{"compound": "β-gallium(III) oxide", "system": "nearest-neighbor Be_Ga–Zr_Ga pair, S = 1/2 center of charge +1 and roughly C1 symmetry, on one Ga site coordinated by 4 O at 1.84 Å on average and another by 6 O at 2.00 Å on average", "method": "PBEsol on HSE06 geometries", "total beryllium spin population [electrons]": -0.01, "total gallium spin population [electrons]": -0.01, "total oxygen spin population [electrons]": 1.02, "total zirconium spin population [electrons]": 0.00}
{"compound": "clean (10-10) surface of wurtzite ZnO", "system": "Si atom (in SiH3; bonded to 3 H, and to O of the surface) of reacted SiH4 (split into SiH3 (on O) and H (on Zn)), areal coverage of 0.75 per square nanometer", "method": "r2SCAN ΔSCF on r2SCAN+rVV10 geometries", "remark": "its lab check passed, but had no case like this; other products may be lower", "Si 2p3/2 core-level binding energy (CLBE, from the surface's pre-adsorption vacuum level, aligned to one measured peak) [eV]": 106.70}
{"compound": "amorphous SiO2 with 1.4 free OH per nm²", "system": "etch step (*O)3Si(OH) + HF(g) → (*O)2SiF(OH) + *OH (HF breaking the Si-O back bond, with a neighbouring group of the surface as the proton's relay), at the Si that starts bonded to O at 1.62, O at 1.64, O at 1.64 and O at 1.66 Å, whose 1.64 Å bond breaks, 1.45 nm² cell", "method": "transition-state theory on HSE06-D3(BJ)//r2SCAN+rVV10 with a ωB97M-V cluster correction", "remark": "r2SCAN+rVV10 missed its lab check on barriers; one patch of a glass that a learned potential made; one site of one small amorphous model; other bonds change too; the surface is metastable, as it has a lower form", "log₁₀ of the surface reaction rate constant k (s⁻¹) from the adsorbed state at 25 °C": -14.3, "log₁₀ of the surface reaction rate constant k (s⁻¹) from the adsorbed state at 250 °C": -2.8, "log₁₀ of the surface reaction rate constant k (s⁻¹) from the adsorbed state at 600 °C": 3.2}
{"compound": "polar orthorhombic hafnia", "space_group": "Pca2_1", "system": "nearest-neighbor Ta_Hf–Zr_Hf pair, charge 0, spin 1/2, about C1 symmetry, nucleus: O with 3 Hf at 2.12 to 2.24 Å and 1 Ta at 2.13 Å, 2.13 Å from the atom with the most spin", "method": "DFT-HSE06", "remark": "the electron may be partly the host's own", "smallest-magnitude principal value of the ¹⁷O hyperfine tensor [MHz]": 4.64, "¹⁷O principal hyperfine coupling constant (middle by magnitude) [MHz]": 6.37, "largest-magnitude principal value of the ¹⁷O hyperfine tensor [MHz]": -7.86, "A_iso^core(¹⁷O) [MHz]": 1.84}
{"compound": "gallium(III) nitride (GaN)", "system": "nearest-neighbor As_N–Li_i pair, charge +1, atom: Ga with 3 N at 1.89 to 1.99 Å, 1 As at 2.28 Å and 1 Li at 2.36 Å, 2.3 Å from the defect", "method": "PBEsol ΔSCF on r2SCAN geometries", "remark": "such values missed their lab check, which had only other elements", "change in gallium 2p binding energy from its perfect-crystal value [eV]": 0.50}
{"compound": "amorphous In-Ga-Zn-O (In:Ga:Zn = 1:2:1)", "system": "In atom (bonded to 6 O at 2.18 to 2.39 Å), quenched sample no. 8, free of defects", "method": "DFT-r2SCAN", "remark": "such values missed their lab check, which had only other elements; a learned potential made the glass; the sign means little, as η is near 1", "QCC C_Q for In-115 [MHz]": -139, "EFG asymmetry parameter η": 0.91}
{"compound": "two-step thermal ALD of rhodium on Rh(211) (Rh(EtCp)(1,5-COD) dose, then H2 dose)", "system": "doses: 10 Pa for 2 s then 100 Pa for 10 s, with 5 s purges, cod: 1,5-cyclooctadiene", "method": "a mean-field microkinetic model on r2SCAN+rVV10//rev-vdW-DF2 (worse than guessing on published processes)", "remark": "this model missed its lab check; every site acts as a step edge in the model; the precursor already loosens a ligand as it lands; the model has no sink for the precursor's carbon, so any that stays limits growth; the slab's lower magnetic state isn't used", "ALD window start temperature (temperature scan 50 to 400 °C) [°C]": 300}
{"compound": "carbon (C)", "space_group": "P6_3/mmc", "system": "cleavage along the (11-20) plane, graphite-type, cleavage between atomic planes with spacing d = 1.23 Å", "method": "r2SCAN+rVV10", "broken-bond density [per nm²]": 14.1, "longitudinal elastic constant normal to the plane [GPa]": 1111}
{"compound": "amorphous In-Ga-Zn oxide (In:Ga:Zn = 1:4:1)", "system": "O atom (neighbours Ga at 1.82 Å (which has 3 O), Ga at 1.84 Å (4 O); 2.78 Å from the defect) at an O vacancy (charge 0; the missing O was bonded to 1 In and 2 Ga; nearest metals Ga at 1.6 Å, Ga at 1.7 Å, In at 2.0 Å, Ga at 3.0 Å and Ga at 3.3 Å)", "method": "r2SCAN with half a core hole", "remark": "such values missed their lab check; a learned potential made the glass", "E_onset(with defect) − E_onset(without defect) for the same atom's O K-edge absorption [eV]": -0.95, "O K-edge absorption centroid shift relative to the same atom without the defect [eV]": -0.04}
{"compound": "vapor-phase oxidative addition (OA) step Mo(CH2CHCHCH2)2 + H2 → MoH2(CH2CHCHCH2)2", "method": "ωB97X-D3(BJ)", "entropy of the transition state of step 1 in the 2-step triplet path relative to the isolated reactants at 298 K and 1 bar [J/(mol K)]": -80.3, "ZPE contribution to the activation enthalpy ΔH‡ relative to separated reactants, triplet path, step 1 of 2 [kJ/mol]": 2.7}
{"compound": "reaction 5 ZrCp2Cl2(g) + Si2Cl6(g) → ZrSi2(s) + 4 ZrCl4(g) + 25 C2H2(g)", "method": "rev-vdW-DF2", "remark": "this method missed its lab check, putting depositions too far uphill", "ΔE_rxn (electronic) [eV]": 60.18, "ΔG_rxn (200 °C, each gas at 1 bar) [eV]": 38.63, "ΔG_rxn (300 °C, each gas at 1 bar) [eV]": 34.67, "ΔG_rxn (400 °C, each gas at 1 bar) [eV]": 30.68}
{"compound": "V_O+F near the SiO2/Si0.75Ge0.25(001) interface, with the Si0.75Ge0.25 strained to Si", "system": "distance from interface 1 into the amorphous SiO2: 0.4 Å", "method": "DFT-HSE06", "remark": "one site in one model; not checked against measurements", "final-minus-initial energy of the passivation reaction, exchanging atoms with molecular F2, at EF = Ev + Eg/2 of Si0.75Ge0.25 [eV]": -3.33, "passivation energy ΔE_pass with HF as precursor and 1/2 H2 as by-product (negative = exothermic), EF at midgap of Si0.75Ge0.25 [eV]": -0.42}
{"compound": "interstitial O in the Pd(111) subsurface", "system": "weakest-bound O at 15.1 atoms/nm² (9/cell), most stable site at 2.15–4.3 Å depth, others still adsorbed", "method": "r2SCAN+rVV10 on rescaled rev-vdW-DF2 geometries", "remark": "the same calculation in rev-vdW-DF2 missed its lab check on pure metals; metastable, as a structure with a displaced host atom lies over 1 eV lower; reference state: metastable, as a structure with a displaced host atom lies over 1 eV lower", "energy difference ΔE with respect to O at the surface adsorption site [eV]": -0.67}
{"compound": "the reaction SiClI2* → SiI2* + Cl* on Mo/Si-terminated tetragonal MoSi2(110)", "method": "RPBE//rev-vdW-DF2", "remark": "not checked against measurements", "ΔE_rxn (species adsorbed separately) [eV]": 0.18}
{"compound": "the reaction HCOOH* → HCO* + OH* on Ru(0001) precovered with 2.5 acac per nm²", "system": "1.59 nm² cell, acac: acetylacetonate", "method": "harmonic transition-state theory on r2SCAN+rVV10//rev-vdW-DF2", "remark": "the same calculation in rev-vdW-DF2 missed its lab check on clean surfaces' barriers; any barrier to entering the layer is left out", "base-10 logarithm of the reaction probability per incident gas molecule at 300 °C, if not blocked by the layer": 0.0}
{"compound": "In2O3 with an amorphous structure", "system": "reaction In-O + CH3OH → In-OCH3 + H-O of one molecule with one In-O bond, site: one bond selected for low TS energy, length: 2.24 Å, attacked In neighbours: 5 O, leaving O neighbours: 4 In, angles to the bond at O: 97°, 101°, 135°", "method": "r2SCAN+rVV10", "remark": "this method missed its lab check on reaction energies; a learned potential made the glass; other bonds change too; the search is unsure in glasses with a metal; the molecule falls apart with no barrier", "ΔG_rxn (25 °C, each gas at 1 bar) [eV]": 2.38, "ΔG_rxn (400 °C, each gas at 1 bar) [eV]": 3.18, "ΔG_rxn (900 °C, each gas at 1 bar) [eV]": 4.21}
{"compound": "Si(111) surface with each topmost Si atom capped by one CH3", "system": "surface Si atom (bonded to C and 2 Si, and to O of the adsorbate; 1.8 Å below the adsorbate-free surface's top heavy atom; one of 2 alike) beside reacted RuO4 (split into HORu (with H from the slab, on C) and 3 × O (on Si)), areal coverage of 0.87 per square nanometer", "method": "r2SCAN ΔSCF on r2SCAN+rVV10 geometries", "remark": "its lab check passed, but had no case like this; other products may be lower", "Si 2p3/2 core-level binding energy (CLBE, from the surface's pre-adsorption vacuum level, aligned to one measured peak) [eV]": 103.78, "Si 2p3/2 binding energy shift relative to the substrate peak [eV]": 0.73, "initial-state term of ΔEB(Si 2p3/2) relative to the substrate line [eV]": 0.17, "core-hole screening contribution to the Si 2p3/2 BE shift relative to the substrate signal [eV]": 0.56}
{"compound": "bond scission of adsorbed OCFO that gives CFO* and O* on copper (111)", "method": "rev-vdW-DF2", "O–C distance in the transition state, breaking bond [Å]": 1.90, "magnitude of the imaginary frequency at the transition state in the rigid-slab approximation [cm-1]": 368, "Bader charge on the adsorbate in the transition state (net) [e]": -1.18, "zero-point vibrational energy correction to the forward reaction barrier [eV]": -0.09}
{"compound": "CNH2* dissociation into NH2* and C* on Pt(111)", "method": "harmonic transition-state theory on rev-vdW-DF2", "remark": "this method missed its lab check on barriers", "log10(kf/s⁻¹) at 200 °C": -9.2, "log10(kf/s⁻¹) at 300 °C": -5.4, "log10(kf/s⁻¹) at 400 °C": -2.8, "base-10 logarithm of the per-site reverse rate constant in s⁻¹ at 300 °C and unit coverages": 2.7}
{"compound": "4H-silicon carbide", "system": "nearest-neighbor Ga_Si–Si_C pair, 4H host, Si-sublattice h site and C-sublattice k site, 0 charge state, spin-1/2, near-Cs symmetry", "method": "PBEsol on HSE06 geometries", "remark": "a mean over unlike nuclei or directions", "total carbon spin population [electrons]": 0.42, "total gallium spin population [electrons]": 0.14, "total silicon spin population [electrons]": 0.44}
{"compound": "β-Si3N4(0001) surface with 6.0 NH2/nm² and 6.0 NH/nm²", "system": "reaction Ga-N-H* + TaCl5 → Ga-N-TaCl4* + HCl (next cycle's ligand exchange; following N-H* + GaMe3 → N-GaMe2* + CH4 and then N-GaMe2* + NH3 → N-GaMe(NH2)* + CH4 and then N-GaMe(NH2)* + NH3 → N-Ga(NH2)2* + CH4; the grafted Ga is bonded to one N and one NH2 of the surface), 1.50 nm² supercell", "method": "r2SCAN+rVV10", "new Ta-N bond length in the product [Å]": 1.95}
{"compound": "bare amorphous Al2O3", "system": "etch step CH2F2(g) → CH2F (on 1 Al and 1 O) + F (on 1 Al) (CH2F2 breaking its C-F bond), 1.11 nm² cell", "method": "HSE06-D3(BJ)//r2SCAN+rVV10", "remark": "not checked against measurements; one patch of a glass that a learned potential made", "energy barrier from the adsorbed reactants to the transition state [eV]": 1.28, "transition state energy ETS referenced to the free reactants [eV]": 0.60, "reverse activation energy [eV]": 3.24}
{"compound": "clean W(110) surface", "system": "etch step CF4(g) → CF2 (on 1 W) + 2 F (each on 1 W) (CF4 breaking its C-F bond), 1.13 nm² surface cell", "method": "r2SCAN+rVV10", "remark": "not checked against measurements", "initial-state adsorption energy E_ads (negative values indicate binding) [eV]": -0.22, "reaction energy with the separated reactants as the zero of energy [eV]": -2.73}
{"compound": "missing oxygen atom with 2 added hydrogen atoms near the interface of o-Hf0.5Zr0.5O2(100) on a-SiO2", "system": "distance from interface 1 into the amorphous SiO2: 1.9 Å", "method": "DFT-r2SCAN", "remark": "one site in one model; the passivant doesn't stay bonded at the defect; the same calculation in HSE06 missed its lab check", "ε(+2/0) − E_VBM (orthorhombic Hf0.5Zr0.5O2) [eV]": 2.80, "ε(0/-2) − E_VBM (orthorhombic Hf0.5Zr0.5O2) [eV]": 3.86}
{"compound": "one Cs adatom on free-standing monolayer 1H-MoS2 with one Mo replaced by Nb", "method": "RPBE on r2SCAN+rVV10 geometries", "remark": "not checked against measurements", "penetration barrier through the sheet from the landing site [eV]": 15.65}
{"compound": "Si segregated to the coincidence interface between Cu(111) and Al-terminated wurtzite AlN(0001)", "system": "1 solute per 0.72 nm², 13:9 surface unit cell match, twist angle 13.9°, AlN strain -2.2% and -2.2%", "method": "RPBE", "remark": "the same calculation in r2SCAN missed its lab check; an idealized interface, with no sites tried inside the AlN; the conductor would break within itself first; includes a transfer of charge that parted faces wouldn't have", "Rice-Wang strengthening energy per solute atom (positive = strengthening, negative = embrittling), solute remaining on the AlN surface [eV]": -0.02}
{"compound": "A-type lanthana", "system": "nearest-neighbor Hf_La–V_La pair, charge -1, spin 1/2, about C1 symmetry, nucleus: O with 1 Hf at 2.09 Å, 1 O at 2.20 Å and 2 La at 2.41 to 2.56 Å, part of the defect, 2.2 Å from the atom with the most spin", "method": "DFT-HSE06", "remark": "this charge is never the stable one; not fully relaxed", "smallest-magnitude principal value of the ¹⁷O hyperfine tensor [MHz]": 2.87, "¹⁷O principal hyperfine coupling constant (middle by magnitude) [MHz]": 4.22, "largest-magnitude principal value of the ¹⁷O hyperfine tensor [MHz]": -215, "A_iso^core(¹⁷O) [MHz]": 63.3}
{"compound": "bare AlN(10-10)", "system": "ordered monolayer of the phosphonic acid C10H6F17O3P (R-PO(OH)2 → RPO3H* + H*, R = 1H,1H,2H,2H-perfluorodecyl, H* on a surface anion), 2.16 molecules per nm², 1 per cell", "method": "rev-vdW-DF2", "remark": "this kind of calculation missed its lab check; such tilts were far too large; protons moved, so the layer isn't quite the equation's product", "chain tilt angle from the surface normal [°]": 60}
{"compound": "gallium antimonide (GaSb)", "system": "nearest-neighbor Ga_Sb–Te_Sb pair, charge -1, atom: Te with 4 Ga at 2.73 to 2.85 Å, part of the defect", "method": "r2SCAN ΔSCF", "remark": "such values missed their lab check, which had only other elements; one k-point can split like atoms by about 0.3 eV", "Te 3d binding energy minus that of tellurium substituting for antimony in charge state +1 [eV]": -0.47, "Te 3d BE shift due to initial-state effects, relative to the Te-on-Sb defect at q = +1 [eV]": -0.47, "Te 3d XPS shift due to final-state effects (referenced to tellurium substituting for antimony in the +1 charge state) [eV]": 0.00}
{"compound": "reaction Ni(tmeda)Cl2* + Al(CH3)3* → Ni(tmeda)Cl* + Al(CH3)3Cl* on Ni(111)", "system": "tmeda: tetramethylethylenediamine", "method": "harmonic transition-state theory on rev-vdW-DF2", "remark": "this method missed its lab check on barriers; the path may rise further; only an estimate, as no saddle converged", "log10 of the forward reaction rate per site in s⁻¹ at unit coverages and 200 °C": 13.0, "log10 of the forward reaction rate per site in s⁻¹ at unit coverages and 300 °C": 13.1, "log10 of the forward reaction rate per site in s⁻¹ at unit coverages and 400 °C": 13.1}
{"compound": "gaseous ZrO2", "system": "name: zirconium dioxide", "method": "G0W0@ωB97X-D3(BJ)//ωB97X-D3(BJ)", "remark": "not checked against measurements", "binding energy of occupied level 1, counted from the highest, with levels of like energy grouped [eV]": 9.1, "binding energy of occupied level 2, counted from the highest, with levels of like energy grouped [eV]": 9.9, "binding energy of occupied level 3, counted from the highest, with levels of like energy grouped [eV]": 10.4, "binding energy of occupied level 4, counted from the highest, with levels of like energy grouped [eV]": 10.9, "binding energy of occupied level 5, counted from the highest, with levels of like energy grouped [eV]": 11.0, "binding energy of occupied level 6, counted from the highest, with levels of like energy grouped [eV]": 11.5}
{"compound": "clean GaAs(110)", "system": "recoil ejection of As from the surface, kick 50° from the outward normal at a random open azimuth to the outermost As, which has 3 As-Ga bonds to the surface, 1.35 nm² cell at 0 K", "method": "r2SCAN+rVV10 on r2SCAN geometries", "remark": "not checked against measurements", "ΔE for removal of neutral As to infinity (all atoms frozen) [eV]": 5.92}